DFT results

| Compound | Symmetry | Functional | Curie temperature [K] |
|---|---|---|---|
| V2FeB2 | No. 71 | r2SCAN | 351 |